V5Ru6Zn in Immm was studied in r2SCAN, where its free-carrier plasma frequency equals 3.53 eV, its root-mean-square Fermi velocity equals 2.98 ×10⁵ m/s, its product of resistivity and mean free path equals 13.0 ×10⁻¹⁶ Ω m², its minimum plasma frequency equals 3.30 eV, its largest principal value of ω_p equals 3.84 eV and its ρλ along the most favorable axis equals 11.2 ×10⁻¹⁶ Ω m².
Within r2SCAN+rVV10, CrTa2Se6 in C2/m is found to have a free-carrier plasma frequency of 2.89 eV, a root-mean-square Fermi velocity of 5.32 ×10⁵ m/s, a product of resistivity and mean free path of 32.1 ×10⁻¹⁶ Ω m², a minimum plasma frequency of 0.85 eV, a largest principal value of ω_p of 4.25 eV and a ρλ along the most favorable axis of 15.2 ×10⁻¹⁶ Ω m².
Fe2IrSi in F-43m, #216 was studied in r2SCAN, where its free-carrier plasma frequency equals 5.06 eV, its root-mean-square Fermi velocity equals 5.45 ×10⁵ m/s, its product of resistivity and mean free path equals 13.0 ×10⁻¹⁶ Ω m² and its spin polarization of the current equals 86 %.
Within r2SCAN, ZrTi2Rh3 in P4/mmm, #123 is found to have a free-carrier plasma frequency of 3.52 eV, a root-mean-square Fermi velocity of 3.32 ×10⁵ m/s, a product of resistivity and mean free path of 14.5 ×10⁻¹⁶ Ω m², a minimum plasma frequency of 2.28 eV, a largest principal value of ω_p of 3.99 eV and a ρλ along the most favorable axis of 11.8 ×10⁻¹⁶ Ω m².
BaCaBi in I4/mmm, #139 was studied in r2SCAN+rVV10, where its free-carrier plasma frequency equals 0.60 eV, its root-mean-square Fermi velocity equals 2.01 ×10⁵ m/s, its product of resistivity and mean free path equals 367 ×10⁻¹⁶ Ω m², its minimum plasma frequency equals 0.31 eV, its largest principal value of ω_p equals 0.70 eV and its ρλ along the most favorable axis equals 301 ×10⁻¹⁶ Ω m².
Within r2SCAN, Hf2Rh3 in C2/m, #12 is found to have a free-carrier plasma frequency of 3.13 eV, a root-mean-square Fermi velocity of 4.11 ×10⁵ m/s, a product of resistivity and mean free path of 22.5 ×10⁻¹⁶ Ω m², a minimum plasma frequency of 2.76 eV, a largest principal value of ω_p of 3.54 eV and a ρλ along the most favorable axis of 18.7 ×10⁻¹⁶ Ω m².
La2In3 in P4/mbm, #127 was studied in r2SCAN, where its free-carrier plasma frequency equals 2.67 eV, its root-mean-square Fermi velocity equals 3.65 ×10⁵ m/s, its product of resistivity and mean free path equals 27.6 ×10⁻¹⁶ Ω m², its minimum plasma frequency equals 2.50 eV, its largest principal value of ω_p equals 2.75 eV and its ρλ along the most favorable axis equals 26.4 ×10⁻¹⁶ Ω m².
Within r2SCAN, Zr2RhSi in Amm2, #38 is found to have a free-carrier plasma frequency of 3.78 eV, a root-mean-square Fermi velocity of 3.45 ×10⁵ m/s, a product of resistivity and mean free path of 12.8 ×10⁻¹⁶ Ω m², a minimum plasma frequency of 3.08 eV, a largest principal value of ω_p of 4.23 eV and a ρλ along the most favorable axis of 10.4 ×10⁻¹⁶ Ω m².